First-principles data

At the GGA-PBEsol level, interstitial O atom at the asymmetric Σ75 interface joining (3 -4 0) and (2 -11 10) faces of fcc Ir grains, 52.2° misorientation (site no. 3 of 132 in order of increasing energy from a machine-learning potential, 0.9 solutes per nm²) (remark: not checked against measurements) shows an energy change on moving the solute from its most stable site in bulk Ir to this site (negative if bound) of -1.82 eV.